Simulation summary

- PBr<sub>2</sub>⁺ formation from gas-phase PFBr<sub>2</sub> (e⁻ + PFBr<sub>2</sub> → PBr<sub>2</sub>⁺ + F + 2e⁻): r²SCAN-D4//ωB97X-D3(BJ) (remark: not checked against measurements) thermochemical threshold energy at 0 K 13.27 eV
- the gas-phase dissociative ionization e⁻ + BMe3(NCMe) → BMe2(NCMe)⁺ + CH3 + 2 e⁻, NCMe: acetonitrile: PBE0-D3(BJ)//ωB97X-D3(BJ) (remark: not checked against measurements) thermochemical threshold energy at 0 K 8.30 eV
- gas-phase dissociative ionization e⁻ + RhCp(C2Me2) → Rh(C2Me2) + Cp⁺ + 2 e⁻, C2Me2: 2-butyne: PBE0-D3(BJ)//ωB97X-D3(BJ) (remark: not checked against measurements) thermochemical threshold energy at 0 K 11.96 eV
- the gas-phase ion-pair formation e⁻ + ZrF2(NMe2)2 → ZrF2(NMe2)⁺ + NMe2⁻ + e⁻: PBE0-D3(BJ)//ωB97X-D3(BJ) (remark: not checked against measurements) thermochemical threshold energy at 0 K 9.90 eV
- dissociative electron capture by gaseous HfCl<sub>4</sub>(CO) to form the HfCl<sub>4</sub>⁻ anion and neutral CO: B2GP-PLYP-D3(BJ)//ωB97X-D3(BJ) (remark: not checked against measurements) thermochemical threshold energy at 0 K -0.78 eV
- gas-phase ion-pair formation e⁻ + Fe(CO)3(OH2) → Fe(CO)2(OH2)⁻ (as loosely held pieces) + CO⁺ + e⁻: r²SCAN-D4//ωB97X-D3(BJ) (remark: not checked against measurements; a ground state's spin is unsure) thermochemical threshold energy at 0 K 15.25 eV
- ReO<sub>2</sub>⁺ formation from gas-phase ReO<sub>2</sub>F (e⁻ + ReO<sub>2</sub>F → ReO<sub>2</sub>⁺ + F + 2e⁻): CCSD(T)//ωB97X-D3(BJ) (remark: not checked against measurements; some of this molecule's thresholds have a large triples correction; a ground state's spin is unsure) thermochemical threshold energy at 0 K 15.22 eV
- the gas-phase dissociative electron attachment e⁻ + toluene → CH2Ph⁻ + H: ωB97M-V//ωB97X-D3(BJ) (remark: not checked against measurements) thermochemical threshold energy at 0 K 2.96 eV
- gas-phase dissociative electron attachment e⁻ + Mg(OH)(OiPr) → Mg(OH)⁻ + OiPr: ωB97M-V//ωB97X-D3(BJ) (remark: not checked against measurements) thermochemical threshold energy at 0 K 2.94 eV
- AsO⁻ formation by electron attachment to gas-phase As(O)H with loss of a neutral hydrogen atom: CCSD(T)//ωB97X-D3(BJ) (remark: not checked against measurements) thermochemical threshold energy at 0 K 1.26 eV
- the gas-phase dissociative ionization e⁻ + GeCl2(NH2) → GeCl2⁺ + NH2 + 2 e⁻: PBE0-D3(BJ)//ωB97X-D3(BJ) (remark: not checked against measurements) thermochemical threshold energy at 0 K 11.68 eV
- the gas-phase dissociative electron attachment e⁻ + Sn(acac) → Sn⁻ + acac, acac: acetylacetonato: ωB97M-V//ωB97X-D3(BJ) (remark: not checked against measurements) thermochemical threshold energy at 0 K 2.43 eV
- gas-phase dissociative electron attachment e⁻ + As(vinyl)3 → As(vinyl)2 + C2H3⁻: r²SCAN-D4//ωB97X-D3(BJ) (remark: not checked against measurements) thermochemical threshold energy at 0 K 2.06 eV
- gas-phase dissociative electron attachment e⁻ + TiCpBr2 → TiCpBr + Br⁻: r²SCAN-D4//ωB97X-D3(BJ) (remark: not checked against measurements) thermochemical threshold energy at 0 K 0.60 eV
- dissociative electron capture by Mo(CO)5(PF3) in the gas phase giving Mo(CO)5 + PF3⁻: ωB97M-V//ωB97X-D3(BJ) (remark: not checked against measurements) thermochemical threshold energy at 0 K 1.96 eV
- dissociative electron ionisation of an isolated AlCl2(OSiH3) molecule into AlCl2⁺, neutral SiH3O and 2 outgoing electrons: CCSD(T)//ωB97X-D3(BJ) (remark: not checked against measurements) thermochemical threshold energy at 0 K 13.64 eV